MgZrN2 (I41/amd), (101) face, terminated by MgN over ZrN
functional: DFT-r2SCAN
tensile surface stress averaged over directions: -0.9 N/m

Mg3W2Al18 (Fd-3m), (111) face, terminated by 6 Al over 3 Al
functional: DFT-r2SCAN
work function: 4.1 eV

V4Co5Sb5 (I-4), (110) face, terminated by a half-occupied layer of Sb over Co, from the bulk band edges
functional: DFT-HSE06
ionization energy: 5.0 eV

Ca3Au4 (R-3), (10-11) surface, ending in Au over Ca, Au and Ca
functional: DFT-r2SCAN
work function: 3.4 eV

Ca2MnPt3Ge4 (P-4m2), (112) face, terminated by PtGe over Ca2MnPtGe2
functional: DFT-r2SCAN
work function: 4.1 eV

MgWxMo1−xO4 (x = 0.9) (P2/c), random substitutional alloy
functional: DFT-r2SCAN
mean nearest neighbour distances (W–O): 1.94 Å
mean nearest neighbour distances (Mo–O): 1.95 Å

MgSc2O4 (Fd-3m), (100) face, terminated by a half-occupied layer of Mg over Sc2O4
functional: DFT-r2SCAN
calculated gap at face: 3.95 eV

AgCuAl2S4 (I-42m), S-site vacancy (V_S)
functional: DFT-HSE06
transition level above valence band (+2/0): 0.38 eV
transition level below conduction band (+2/0): 2.20 eV
transition level above valence band (0/-1): 1.73 eV
transition level below conduction band (0/-1): 0.85 eV
transition level above valence band (-1/-2): 2.42 eV
transition level below conduction band (-1/-2): 0.16 eV

Si0.967Nb0.033C (F-43m), random alloy
functional: DFT-r2SCAN
formation energy: -0.2 eV per atom

La2ZnO4 (C2/m), (010) face, terminated by La2ZnO4 over La2ZnO4, from the bulk band edges
functional: DFT-r2SCAN
electron affinity: 1.0 eV

Hf2N2Se (P63/mmc), interstitial Se
functional: r2SCAN with HSE06 band edges
remark: further charges may be stable
zero phonon line (electron capture at charge +2): 0.75 eV
relaxation energy (electron capture at charge +2): 0.90 eV

wurtzite GaN (P63mc), Ca on Ga's site next to S on N's site
functional: DFT-HSE06
net spin moment (charge +1): 1 μB
net spin moment (charge 0): 0 μB

BaGeTeO6 (P312), Te-site vacancy (V_Te)
functional: DFT-HSE06
transition level above valence band (0/-1): 2.76 eV
transition level below conduction band (0/-1): 2.27 eV
transition level above valence band (-1/-2): 3.35 eV
transition level below conduction band (-1/-2): 1.68 eV
transition level above valence band (-2/-4): 4.58 eV
transition level below conduction band (-2/-4): 0.44 eV

CaGa2O4 (Pna21), Pr on Ca's site, site 4a at 0.11 0.0 0, in the growth that favours it most
functional: r2SCAN with HSE06 band edges
formation energy with Fermi level at valence band top (charge +1): -3.56 eV
formation energy with Fermi level at valence band top (charge 0): 1.27 eV
formation energy with Fermi level at valence band top (charge -1): 6.14 eV

Cu2ZnSnSeS3 (P1), interstitial H, in the growth that favours it most
functional: r2SCAN with HSE06 band edges
formation energy with Fermi level in mid gap: 1.50 eV

La2NiBi (Pnma), neutral La-site vacancy (V_La), Wyckoff position 4c at (0.28, 0.25, 0.95), La-rich limit
functional: r2SCAN+rVV10
unrelaxed formation energy: 3.02 eV
change of net moment: 1.5 μB